{"compound": "Hf3TiGe7TcF32", "space_group": "No. 8", "method": "optB88-vdW", "density [g/cm³]": 4.44, "energy above competing phases [meV/atom]": 83}
{"compound": "intermetallic Ni2InPb2Bi4", "space_group": "No. 31", "method": "r2SCAN", "density [g/cm³]": 9.65, "cohesive energy [eV/atom]": 2.92, "states at Fermi level [per eV per atom]": 0.52}
{"compound": "PdPt4SiSb", "space_group": "No. 123", "method": "r2SCAN", "density [g/cm³]": 15.36, "cohesive energy [eV/atom]": 5.36, "states at Fermi level [per eV per atom]": 0.34}
{"compound": "zirconium antimonide (Zr5Sb4)", "space_group": "No. 193", "method": "PBEsol", "density [g/cm³]": 8.09, "energy above competing phases [meV/atom]": 40, "states at Fermi level [per eV per atom]": 0.69}
{"compound": "V2Si4O13", "space_group": "No. 5", "method": "r2SCAN+U", "density [g/cm³]": 2.64, "energy above competing phases [meV/atom]": 122}
{"compound": "PtGeSbS4Cl3", "space_group": "P-1", "method": "r2SCAN+rVV10", "density [g/cm³]": 4.29, "energy above competing phases [meV/atom]": 31, "cohesive energy [eV/atom]": 3.57}
{"compound": "Th3As5S", "space_group": "No. 14", "method": "r2SCAN", "density [g/cm³]": 8.45, "energy above competing phases [meV/atom]": 75, "cohesive energy [eV/atom]": 5.26, "states at Fermi level [per eV per atom]": 0.14}
{"compound": "magnesium tungsten nitride (MgWN2)", "space_group": "No. 194", "method": "r2SCAN", "density [g/cm³]": 9.92, "cohesive energy [eV/atom]": 5.80}
{"compound": "magnesium tetraboride", "space_group": "No. 62", "method": "r2SCAN+rVV10", "density [g/cm³]": 2.54, "energy above competing phases [meV/atom]": -1, "cohesive energy [eV/atom]": 5.56, "experiment": "density 2.495 g/cm³ (pycnometry)"}
{"compound": "rubidium palladium iodide (Rb8PdI6)", "space_group": "No. 221", "method": "r2SCAN+rVV10", "density [g/cm³]": 3.90, "energy above competing phases [meV/atom]": 71, "cohesive energy [eV/atom]": 2.62}
{"compound": "antimony selenide", "space_group": "No. 14", "method": "r2SCAN+D4", "density [g/cm³]": 5.47, "energy above competing phases [meV/atom]": 24, "experiment": "Sb2Se3 (orthorhombic, Pnma): density 5.81 g/cm³ (298 K)"}
{"compound": "ZnGa2S4", "space_group": "I-42m", "method": "r2SCAN", "density [g/cm³]": 3.80, "energy above competing phases [meV/atom]": 9, "experiment": "ZnGa2S4 (thiogallate, I-4): density 3.8 g/cm³"}
{"compound": "alpha-PbO2", "space_group": "Pbcn", "method": "r2SCAN+rVV10", "density [g/cm³]": 9.79, "energy above competing phases [meV/atom]": -56, "cohesive energy [eV/atom]": 3.96, "states at Fermi level [per eV per atom]": 0.02, "experiment": "density 9.8 g/cm³ (α (columbite), X-ray); PbO2 (P42/mnm): cohesive energy 970.7 kJ/mol (standard enthalpy of atomisation at 298 K)"}
{"compound": "Ta3NbO4(AsO4)4", "space_group": "No. 75", "method": "r2SCAN", "density [g/cm³]": 5.99, "energy above competing phases [meV/atom]": 11, "cohesive energy [eV/atom]": 5.71}
{"compound": "strontium hafnium oxide (SrHf2O5)", "space_group": "No. 38", "method": "r2SCAN", "density [g/cm³]": 7.94, "cohesive energy [eV/atom]": 7.20}
{"compound": "RhPt3Sb4", "space_group": "P-3m1", "method": "r2SCAN", "density [g/cm³]": 11.96, "energy above competing phases [meV/atom]": 9, "cohesive energy [eV/atom]": 4.54, "states at Fermi level [per eV per atom]": 0.43}